amorphous InGaZnO4 (a-InGaZnO4), Ga atom (bonded to 5 O; 2.99 Å from the defect) at an O vacancy holding two H (charge 0; as two H on metals; the missing O was bonded to 2 In, 1 Ga and 1 Zn; nearest metals Ga at 2.1 Å, In at 2.2 Å, Zn at 2.3 Å, In at 2.5 Å and Zn at 3.2 Å) by r2SCAN meta-GGA (remark: not checked against measurements; a learned potential made the glass; with the core hole its sign may differ) → initial-state Ga 1s binding-energy shift (relative to its element's mean in the defect-free film) 0.03 eV, initial-state Ga 1s binding-energy shift (relative to the same atom without the defect) 0.01 eV